Simulation summary

monoclinic barium bismuthate (C2/m, No. 12), nitrogen incorporated on the oxygen sublattice (NO) (3-fold site), 16.7% N-doped
functional: r²SCAN
length of lattice vector a: 10.53 Å
cell length b: 6.122 Å
c: 6.182 Å
average bond length at the dopant site (2 nearest neighbors): 2.113 Å
change in cell volume per atom: -2.618 %

Sn<sub>2</sub>SiGe<sub>3</sub> (P3m1, No. 156), phosphorus incorporated on the germanium sublattice (PGe) (next to 1 Si and 3 Sn), substitution level 1/12
functional: GGA-PBEsol
length of lattice vector a: 4.184 Å
c: 10.27 Å
average bond length at the dopant site (4 nearest neighbors): 2.530 Å
change in cell volume per atom: -0.406 %

ordered Cd<sub>0.25</sub>Zn<sub>0.75</sub>S (P3m1, No. 156)
functional: GGA-PBEsol
length of lattice vector a: 3.854 Å
c: 12.74 Å

NbWC (P4/nmm, No. 129), tantalum incorporated on the niobium sublattice (TaNb), substitution level 1/8
functional: r²SCAN
length of lattice vector a: 3.207 Å
c: 7.643 Å
average bond length at the dopant site (5 nearest neighbors): 2.233 Å
change in cell volume per atom: -0.104 %

HfTaV<sub>4</sub> (R-3m, No. 166)
functional: GGA-PBE
length of lattice vector a: 5.075 Å
c: 25.39 Å
D<sub>calc</sub>: 9.909 g/cm³
average nearest-neighbor distance: 2.665 Å
average nearest-neighbor distance around Ta (CN = 16): 2.993 Å

Sr<sub>2</sub>TiNbO<sub>6</sub> (I4/m, No. 87), scandium incorporated on the strontium sublattice (ScSr), substitution level 1/6
functional: GGA-PBEsol
length of lattice vector a: 5.543 Å
c: 7.886 Å
average bond length at the dopant site (12 nearest neighbors): 2.685 Å
change in cell volume per atom: -1.841 %

MnNiTe<sub>2</sub> (R-3m, No. 166)
functional: GGA-PBEsol
length of lattice vector a: 3.799 Å
c: 18.97 Å
D<sub>calc</sub>: 7.746 g/cm³
average nearest-neighbor distance: 2.672 Å
closest atom–atom distance: 2.638 Å

ordered Ge<sub>0.5</sub>Si<sub>0.5</sub>S<sub>2</sub> (I-4, No. 82), gallium incorporated on the germanium sublattice (GaGe), substitution level 1/5
functional: GGA-PBE
length of lattice vector a: 5.661 Å
c: 9.047 Å
average bond length at the dopant site (4 nearest neighbors): 2.326 Å
change in cell volume per atom: -0.653 %

Sb6SeTe8 (P1)
functional: GGA-PBE
length of lattice vector a: 4.302 Å
cell length b: 10.80 Å
c: 11.38 Å

ilmenite-type lithium tantalate, tungsten incorporated on the tantalum sublattice (WTa), 25% W-doped
functional: GGA-PBE
length of lattice vector a: 5.249 Å
c: 14.41 Å
average bond length at the dopant site (6 nearest neighbors): 2.002 Å
change in cell volume per atom: -0.806 %

In2Ga4PSb5 (Pm), Ge substituting for Sb (site 2 of 5), 1 in 10
functional: GGA-PBE
length of lattice vector a: 7.591 Å
cell length b: 4.354 Å
c: 10.83 Å
average bond length at the dopant site (4 nearest neighbors): 2.525 Å
change in cell volume per atom: -2.096 %

Ti2CuZnSi4 (P-4m2), Ta substituting for Ti, 12.5% Ta
functional: GGA-PBEsol
length of lattice vector a: 3.568 Å
c: 8.566 Å
average bond length at the dopant site (12 nearest neighbors): 2.747 Å
change in cell volume per atom: 0.403 %